r²SCAN run on h-BN-like bulk Al0.75Sc0.25N (layers kept flat) with 8.33% cation-site Be and 8.33% anion-site O substitution, 0 GPa, Al32Sc12Be4N44O4 quasirandom supercell, single configuration (remark: not checked against measurements) finished: a lattice parameter = 3.353 angstrom, unit-cell edge c = 4.317 angstrom